r2SCAN gives LiLaS$_2$ (No. 19) a net magnetic moment μ of 0.00 μB per atom.
r2SCAN+rVV10 predicts that K$_3$BiBr$_6$ (No. 146) has a calculated VBM–CBM gap of 4.03 eV.
PBE predicts that AcOI (actinium oxyiodide) (No. 129) has a volumetric mass density of 6.43 g/cm^3, a signed distance to the hull of all other phases (positive above) of -228 meV per atom and a crystal binding energy relative to isolated atoms of 5.48 eV per atom.
PBE predicts that CoCrO$_3$ (No. 148) has a volumetric mass density of 5.76 g/cm^3 and a crystal binding energy relative to isolated atoms of 5.19 eV per atom.
r2SCAN+U gives Ni2(BO3)F (Pna21) (remark: the magnetic order is undecided) a largest local moment of 1.72 μ_B, a volume magnetization μ$_{0M}$ of 0.00 T and an E(lowest non-FM order) − E(FM) of -6 meV per magnetic atom.
r2SCAN+U gives Sr3FeOsO7 (I4mm) a volumetric mass density of 6.46 g/cm^3.
r2SCAN+U gives MnV$_2$O$_5$ (No. 15) a volumetric mass density of 3.97 g/cm^3.
r2SCAN+U predicts that Rb$_2$CrBr$_4$ (No. 139) has a net magnetic moment μ of 0.00 μB per atom.